the reaction Ru(acac)* + H* → Ru* + Hacac* on Ru(10-11), Hacac: acetylacetone (enol), acac: acetylacetonate / rev-vdW-DF2 (remark: close to its periodic image, so may depend on the cell's size; the saddle is only one stage's, and another may be higher; DFT didn't follow the whole path) / Ru-O distance in the transition state (breaking bond) 2.19 Å / O-H distance in the transition state (forming bond) 1.30 Å / magnitude of the transition state's imaginary frequency (rigid slab) 1291 cm-1 / net Bader charge on the adsorbate in the transition state -0.67 e / zero-point correction to the forward barrier -0.07 eV